DFT results

* the aqueous cleavage of the Si-C bond of Si(OH)3-CH3 (a cluster model of a low-k organosilicate) by water (helped by ethylenediamine), 3 further explicit waters, etchant at 1 mol/L, associative path: ωB97M-V/SMD//B3LYP-D4 (remark: this method missed its lab check) gas-phase electronic term ΔE‡_gas of the Gibbs energy of activation at 25 °C 97.8 kJ/mol, ΔΔG‡_solv (continuum model, 25 °C) -12.0 kJ/mol, zero-point energy contribution to the Gibbs free energy of activation at 25 °C 11.9 kJ/mol, thermal enthalpy contribution to the Gibbs free energy of activation at 25 °C -3.6 kJ/mol, −TΔS‡ at 25 °C 59.3 kJ/mol
* aqueous TiF3-OTi(OH)3 + F⁻ reaction (Ti–O cleavage, TiO2 cluster model), 3 extra explicit H2O, [etchant] = 1 M, incoming ligand coordinates to the metal first: ωB97M-V/SMD//B3LYP-D4 (remark: this method missed its lab check; the metal has fewer neighbors than in many solids, so may react far more easily than its film; the metal may hold too few waters; ωB97M-V's barriers on metals are below measured ones; forms with a further bridge, which can be much lower, were left out) gas-phase electronic term ΔE‡_gas of the Gibbs energy of activation at 25 °C 100.4 kJ/mol, ΔΔG‡_solv (continuum model, 25 °C) -45.1 kJ/mol, zero-point energy contribution to the Gibbs free energy of activation at 25 °C -7.1 kJ/mol, thermal enthalpy contribution to the Gibbs free energy of activation at 25 °C -3.9 kJ/mol, −TΔS‡ at 25 °C 6.8 kJ/mol